DFT results

Formula; Symmetry; System; Functional; Voronoi spin population of the atom [electrons]
zinc-blende GaAs; F-43m; N on As's site next to interstitial H, charge 0, spin 1/2, about C3v symmetry, nucleus: Ga with 4 As at 2.44 to 2.45 Å, 3.9 Å from the atom with the most spin, mean of 3 alike; PBEsol on HSE06 geometries; 0.025
Si2N2O; Cmc21; C on N's site next to C on N's site, charge 0, spin 1, about C1 symmetry, nucleus: Si with 1 O at 1.63 Å, 2 N at 1.72 to 1.73 Å and 1 C at 1.80 Å, 3.55 Å from the atom with the most spin; PBEsol on HSE06 geometries; 0.019